gaseous CF2NO
functional: ωB97M-V//ωB97X-D3(BJ)
remark: not checked against measurements
adiabatic electron affinity EA_ad: 2.03 eV

rutile TiO₂/ZrO₂ (101) superlattice, alternating 1 and 1 cation planes, zero stress, space group Pc
functional: r2SCAN+rVV10
remark: not checked against measurements
effective number of neighbours coordinating zirconium: 6
largest Zr displacement magnitude u_max from ideal positions: 0.02 angstrom
largest O displacement magnitude u_max from ideal positions: 0.12 angstrom

removal of one neutral iodine atom from SiBrI₂⁺ in vacuum to leave SiBrI⁺
functional: ωB97M-V//ωB97X-D3(BJ)
remark: not checked against measurements
dissociation energy D_0: 3.00 eV

bare Ru(0001), surface Ru atom (bonded to 9 Ru, and to O of the adsorbate; 0.1 Å above the adsorbate-free surface's top heavy atom) beside intact adsorbed SiMe3(OEt), coverage 0.99 per nm²
functional: r2SCAN+rVV10
remark: at best metastable, as a reacted form is lower
shortest Ru–Ru bond length: 2.62 angstrom
max. Ru-Ru bond distance: 2.73 angstrom
distance from surface Ru to the bonded O atom of the adsorbate: 2.36 angstrom

dissociative electron capture by gaseous POCl to give PCl⁻ and atomic oxygen
functional: PBE0-D3(BJ)//ωB97X-D3(BJ)
remark: not checked against measurements
0 K thermochemical threshold energy: 5.18 eV

Si(100)-(2×1), with one F on each dimer atom, etch step (*Si)2(*SiF)Si• + PF5(g) → (*Si)2(*SiF)SiF + PF4(g) (the dangling bond taking F from PF5), 1.18 nm² cell
functional: rev-vdW-DF2//r2SCAN+rVV10
remark: r2SCAN+rVV10 missed its lab check on barriers; includes a rearrangement after desorption; its electronic state is in doubt; semilocal DFT tends to lower or remove radicals' barriers; the path was followed in a higher electronic state
max_(i<j) (E_j − E_i) along the reaction path, including desorption: 0.59 eV

amorphous In-Zn oxide (In:Zn = 1:3), O atom (bonded to 1 In and 4 Zn; to 1 In and 3 Zn without the defect; 3.82 Å from the defect) at interstitial H (charge -1; as a hydroxyl; nearest metals Zn at 2.3 Å, Zn at 2.4 Å, Zn at 2.5 Å, Zn at 2.7 Å and Zn at 2.9 Å)
functional: LAK on r2SCAN geometries
remark: such values missed their lab check; a learned potential made the glass; it may ionize in a larger cell; metals trap two of the electrons, and in HSE06 such forms are almost never as stable as charge +1; includes a lasting rearrangement of the glass
¹⁷O quadrupole coupling C_Q (eQV_zz/h): -3.01 MHz

amorphous In-Ga oxide (In:Ga = 1:5), Ga atom (with a share of the trapped electrons; neighbours O at 1.91, 1.92 and 1.93 Å; nearest metal Ga at 2.46 Å; 1.52 Å from the defect) at an O vacancy (charge 0; the missing O was bonded to 3 Ga; nearest metals Ga at 1.5 Å, Ga at 1.6 Å, Ga at 2.2 Å, Ga at 3.5 Å and Ga at 3.9 Å)
functional: HSE06 on r2SCAN geometries
remark: such values missed their lab check; a learned potential made the glass; the sign means little, as η is near 1
nuclear quadrupole coupling constant C_Q of ⁷¹Ga: -25.2 MHz
EFG asymmetry parameter η: 0.95

otherwise H-covered Si(001) with a (2×1) reconstruction, reaction Si2H6(g) → Si2H5* + H* (dissociative adsorption) at the two atoms of one dimer (bare Ge and bare Ge), A = 2.36 nm² per surface cell
functional: transition-state theory on ωB97M-V//r2SCAN+rVV10
remark: r2SCAN+rVV10 missed its lab check on barriers
decadic logarithm of the rate per available site in 1/s, from the gas phase over the barrier, at 1 Torr and 400 °C: 0.9
decadic logarithm of the rate per available site in 1/s, from the gas phase over the barrier, at 1 Torr and 600 °C: 1.1
decadic logarithm of the rate per available site in 1/s, from the gas phase over the barrier, at 1 Torr and 800 °C: 1.3
decadic logarithm of the rate per available site in 1/s, from the gas phase over the barrier, at 1 Torr and 1000 °C: 1.5
common logarithm of the rate constant in s⁻¹ for the adsorbed reactant to cross the barrier at 400 °C: 7.8
common logarithm of the rate constant in s⁻¹ for the adsorbed reactant to cross the barrier at 600 °C: 8.7

InGaZnO₄ (space group P2/m), Mn substituting for Ga, Ga and Zn ordered in rows, charge +2, spin 1, about Cs symmetry, nucleus: O with 1 Mn at 1.67 Å and 2 Zn at 2.12 Å, 1.67 Å from the atom with the most spin
functional: r2SCAN on HSE06 geometries
oxygen-17 quadrupole coupling constant (QCC): 6.79 MHz
Voronoi spin population of the atom: 0.024 electrons

As(NMe2)3 adsorbed on hydroxylated α-Al2O3(0001), with 15.3 bridging OH per nm², undissociated, 0.73 molecules/nm²
functional: r2SCAN+rVV10
surface deformation energy: 0.02 eV
adsorbate strain energy (distortion/interaction analysis): 0.05 eV
adsorbate-surface interaction energy E_int at the adsorbed geometry: -0.92 eV
nonlocal dispersion contribution to the adsorption energy: -0.52 eV

Sr on the Al site at the 180° domain boundary on the (101̄0) plane in wurtzite AlN, inversion domain boundary of zigzag IDB* type, charge state -1, wall area per defect 93 Å², wall advancing as a flat plane
functional: r2SCAN on r2SCAN+rVV10 geometries
remark: not checked against measurements
domain-wall motion barrier without the defect, for the same wall area: 3.110 eV

P63mc ZnO containing 1.2×10²¹ cm⁻³ of Zr_Zn substitutional defects (2.78% of Zn sites), periodic charge-neutral doping, pristine r2SCAN lattice constants, SOC not included
functional: r²SCAN
remark: not checked against measurements
band velocity at E_F normalised to the undoped value after correction for band folding by the dopant array: 0.98
unfolded spectral weight at the Fermi level: 96 %
Zr-projected weight of the band at E_F: 1.2 %
projected weight of the undoped band on the atom to be replaced, at the Fermi surface: 1.2 %

TiO₂ rutile with mixed substitutional and interstitial Be doping (1 Ti-site Be and 1 Be_i per 16 f.u.), space group C2/m, lowest-energy configuration sampled, fully relaxed at zero pressure
functional: DD-PBE0 on r2SCAN+rVV10 geometries
remark: not checked against measurements; the rutile cell is partly reconstructed; the rutile cell can't hold a distortion that may lower it
computed electronic band gap: 3.22 eV

amorphous indium-gallium oxide (2:1 In:Ga), O atom (bonded to 1 In and 2 Ga; 3.65 Å from the defect) at interstitial H (charge +1; as a hydroxyl; nearest metals In at 2.5 Å, In at 2.6 Å, Ga at 2.6 Å, In at 2.6 Å and In at 2.7 Å)
functional: r²SCAN
remark: such values missed their lab check; a learned potential made the glass
¹⁷O quadrupole coupling C_Q (eQV_zz/h): 4.91 MHz
EFG asymmetry parameter η: 0.18

gas-phase reaction Cu(thd)2 + HF → CuF(thd) + Hthd, thd: 2,2,6,6-tetramethyl-3,5-heptanedionato
functional: transition-state theory on ωB97M-V
remark: not checked against measurements; the saddle lies below the separated products; the barrier from the reactants' complex may be much higher
log10 of the pseudo-first-order rate coefficient (s⁻¹) at 200 °C under 100 Pa of the co-reactant: 1.9
log10 of the pseudo-first-order rate coefficient (s⁻¹) at 300 °C under 100 Pa of the co-reactant: 2.1
log10 of the pseudo-first-order rate coefficient (s⁻¹) at 400 °C under 100 Pa of the co-reactant: 2.3